Within PBEsol, a (11-20) slab of Al6Cu3Ir (thickness ≈ 8 Å, Ti substituted for the outermost Al) is found to have a mean NN distance of 2.461 Å, a z_max − z_min of the atomic positions of 6.566 Å and a substituent–host nearest-neighbor distance in the film of 2.433 Å.

The (11-20) surface of CaAuAs in P-6m2 (15.2 Å film) was studied in r2SCAN, where its mean NN distance equals 2.701 Å, its slab thickness d between the centres of the outermost atoms equals 13.57 Å and its shortest nearest-neighbor distance equals 2.464 Å.

A (100) slab of FeNi4 (approximately 7 Å thick, {211} in cubic notation, with platinum replacing the outermost nickel) was studied in PBEsol, where its mean NN distance equals 2.421 Å, its z_max − z_min of the atomic positions equals 6.609 Å and its substituent–host nearest-neighbor distance in the film equals 2.498 Å.

Within r2SCAN, the (11-20) face of Au3CuMg4 in R-3m (11.4-Å-thick slab) is found to have a mean NN distance of 2.736 Å, a slab thickness d between the centres of the outermost atoms of 9.269 Å and a shortest nearest-neighbor distance of 2.664 Å.

Within r2SCAN, the (11-20) surface of Ag3Cu2Al2 in R3m (7.0 Å film) is found to have a mean NN distance of 2.587 Å, a slab thickness d between the centres of the outermost atoms of 5.728 Å and a shortest nearest-neighbor distance of 2.407 Å.

The (11-20) face of Co4IrNi3 in P3m1 (3.8-Å-thick slab) was studied in PBEsol, where its mean NN distance equals 2.328 Å, its slab thickness d between the centres of the outermost atoms equals 2.462 Å and its shortest nearest-neighbor distance equals 2.214 Å.

Within r2SCAN, the (100) face of Ag4Au3Sn2 in C2/m (8.9-Å-thick slab) is found to have a mean NN distance of 2.817 Å, a slab thickness d between the centres of the outermost atoms of 7.999 Å and a shortest nearest-neighbor distance of 2.802 Å.

Within PBEsol, the (100) face of FeMn2Ni in I-4m2 (7.0-Å-thick slab) (remark: doubtful) is found to have a mean NN distance of 2.415 Å, a slab thickness d between the centres of the outermost atoms of 5.361 Å and a shortest nearest-neighbor distance of 2.373 Å.

The (11-20) face of PdAs2O6 (palladium metaarsenate) in P-31m (4.9-Å-thick slab) was studied in r2SCAN, where its mean NN distance equals 1.777 Å, its slab thickness d between the centres of the outermost atoms equals 4.640 Å and its shortest nearest-neighbor distance equals 1.690 Å.

The (101) surface of MgIn2Se4 in I-42m (15.5 Å film) was studied in HSE06, where its mean NN distance equals 2.548 Å, its slab thickness d between the centres of the outermost atoms equals 14.64 Å and its shortest nearest-neighbor distance equals 2.451 Å.

Within r2SCAN, the (001) surface of Sr3MgIn in Cmcm (8.7 Å film) is found to have a mean NN distance of 3.496 Å, a slab thickness d between the centres of the outermost atoms of 6.048 Å and a shortest nearest-neighbor distance of 3.421 Å.

A 2D sheet of BrGaS in Pmn21 (3-layer stack) was studied in r2SCAN+D3(BJ), where its mean NN distance equals 2.284 Å, its z_max − z_min of the atomic positions equals 21.66 Å and its average layer spacing d_avg equals 7.925 Å.

A (11-20) film of PtPdNi2 (about 8 Å thick, with Zn for the outermost Pd) was studied in PBEsol, where its mean NN distance equals 2.484 Å, its z_max − z_min of the atomic positions equals 6.622 Å and its substituent–host nearest-neighbor distance in the film equals 2.531 Å.

Within r2SCAN, the (110) surface of Ca2PtAu in P21/m (10.2 Å film) is found to have a mean NN distance of 2.864 Å, a slab thickness d between the centres of the outermost atoms of 9.790 Å and a shortest nearest-neighbor distance of 2.773 Å.

Within r2SCAN+D3(BJ), a 2D sheet of GaNi3Te2 in P63/mmc (1-layer slab) is found to have a mean NN distance of 2.443 Å, a z_max − z_min of the atomic positions of 4.984 Å and a cell parameter a of 3.939 Å.

Within PBEsol, a (001) slab of Au2Ba3Ge4 (ca. 9 Å thick, in the ordered crystal's own setting, outermost Ba sites occupied by La) is found to have a mean NN distance of 2.768 Å, a z_max − z_min of the atomic positions of 6.344 Å and a substituent–host nearest-neighbor distance in the film of 3.165 Å.